DFT results

## Sc2PtSe in Cmcm
r2SCAN results
shear modulus μ: 40.3 GPa
Young's modulus (Y): 107 GPa
Poisson's ratio ν: 0.32
D$_{calc}$: 7.65 g/cm³
bulk modulus: 99.6 GPa
universal anisotropy factor A$_{U}$: 1.3